formula & symmetry & system & functional & remark & result \\
\hline
Cu1 La3 Se6 & P2$_1$/m & - & r2SCAN+rVV10 & - & band centre from the valence band top (filled shells, Se 4p) -2.46 eV \\
La3Ru2Cu & P4/mmm & - & r2SCAN meta-GGA & - & bulk modulus 76 GPa \\
Mg5WRh6 & Immm & - & r2SCAN meta-GGA & - & volume 14.8 Å³/atom \\
Bi1 In1 Sn3 & Pnma & 119Sn Mössbauer parameters & r2SCAN+rVV10 & - & mean isomer shift against CaSnO3 or SnO2 2.77 mm/s \\
Ag1 Cd3 Ga2 Y3 & P-62m & - & r2SCAN meta-GGA & - & plasma frequency 3.41 eV; rms Fermi velocity 5.24 ×10⁵ m/s; resistivity times mean free path 23.8 ×10⁻¹⁶ Ω m²; lowest plasma frequency 2.35 eV; highest plasma frequency 4.88 eV; resistivity times mean free path along best axis 11.4 ×10⁻¹⁶ Ω m² \\
PtTe2 & P63mc & - & r2SCAN+rVV10 & metallic, and in good metals electrons carry most of the heat & bulk over shear modulus 2.04; longitudinal sound speed 2.85 km/s; transverse sound speed 1.55 km/s; mean sound speed 1.73 km/s; Debye temperature 173 K; minimum lattice thermal conductivity 0.37 W/(m K) \\
RbNaIrCl6 & P312 & - & r2SCAN+rVV10 & - & electrons per atom (filled shells, Rb 4p) 6.0; band centre from the valence band top (filled shells, Rb 4p) -9.45 eV; electrons per atom (filled shells, Ir 5d) 7.0; band centre from the valence band top (filled shells, Ir 5d) -3.05 eV; electrons per atom (filled shells, Cl 3p) 5.5; band centre from the valence band top (filled shells, Cl 3p) -2.38 eV \\
Ba1 C2 Mg1 O6 & R-3 & - & r2SCAN meta-GGA & - & electron mass (in the ab plane) 1.1 m_e; electron mass (along c) 0.77 m_e \\
Ca1 Cu4 In8 & I4/mmm & - & r2SCAN meta-GGA & - & mean Bader basin volume (Ca) 15.1 Å³; mean Bader basin volume (Cu) 16.0 Å³; mean Bader basin volume (In) 22.7 Å³ \\
Al4 Sc3 Y1 & Pmma & - & r2SCAN meta-GGA & - & volume 20.3 Å³/atom \\
B4 Ca1 Ni6 & P-3m1 & - & r2SCAN meta-GGA & - & quadrupole coupling size (Ni) 6.76 MHz; highest NQR line (Ni) 3.67 MHz \\
Bi3 Pd5 & Cmcm & - & r2SCAN meta-GGA & - & permittivity at 633 nm (ε1) -7.2; permittivity at 633 nm (ε2) 20 \\